Calculated properties

Within r2SCANh, BaAgSeF (P4/nmm) is found to have a theoretical energy band gap of 2.34 eV.
rhombohedral Be2 Cr1 Li1 O4 (R3m) was studied in r2SCAN+U, where its largest atom-resolved magnetic moment equals 2.34 μ_B, its magnetisation μ0M equals 0.00 T and its energetic preference for ferromagnetism over the lowest-lying alternative ordering equals -117 meV per magnetic atom.
rhombohedral Ni3 S2 Sn2 (R-3m) was studied in DFT (PBE), where its E_form equals -0.38 eV per atom.
trigonal Al2 Hf1 Ni3 (P-3m1) was studied in r2SCAN meta-GGA, where its average volume per atom equals 13.1 A^3/atom.
rhombohedral F6 Ga1 Sc1 (R-3) was studied in r2SCAN meta-GGA, where its average volume per atom equals 13.4 A^3/atom.
Within HSE06 hybrid DFT, orthorhombic Cu1 Hf1 Te3 Tl1 (Cmcm) is found to have a theoretical lowest direct bandgap of 0.48 eV.
Within r2SCAN+rVV10, rhombohedral Ba1 Cl1 N1 Sr1 (R-3m) is found to have a magnetic moment of 0.00 μ_B/atom.
hexagonal Al2 B6 Li1 (P6/mmm) was studied in DFT (PBE), where its magnetic moment equals 0.00 μ_B/atom.
Within r2SCAN+U, rhombohedral B2 Cr1 O6 Ti1 (R-3) is found to have an E_form of -2.76 eV per atom.
tetragonal Br1 I4 K1 Sr2 (I4/mcm) was studied in an optimally tuned hybrid (PBE-based, with a spin-orbit correction), where its theoretical lowest direct band gap minus fundamental band gap from the optimally tuned hybrid equals 0.00 eV.
Within r2SCAN+rVV10, P2O5 (P21) is found to have a bulk modulus K of 31 GPa. Measurements on P2O5 (amorphous) find a bulk modulus of 24.8 GPa (293 K).
Within r2SCAN+rVV10, hexagonal O3 U1 (P63/mmc) is found to have a ρ_calc of 7.70 g cm⁻³, an energy relative to the most stable decomposition products of 546 meV per atom and a cohesive energy of 6.33 eV per atom. As measured, O3 U1 (orthorhombic) has a density of 7.29 g/cm³ (printed as relative density).